Calculated properties

pristine (1̄11) facet of m-HfO₂, O atom (bonded to C; 5.4 Å above the adsorbate-free surface's top heavy atom) of intact adsorbed W(CO)6, areal coverage of 0.76 per square nanometer
functional: r2SCAN ΔSCF on r2SCAN+rVV10 geometries
remark: its lab check passed, but had no case like this
core-level O 1s binding energy (from the vacuum level of the adsorbate-free surface, calibrated to one measured line): 537.99 eV
core-level O 1s binding-energy shift (relative to the substrate's own line): 2.51 eV
initial-state part of the O 1s shift (relative to the substrate's own line): 1.92 eV
final-state (screening) part of the O 1s shift (relative to the substrate's own line): 0.59 eV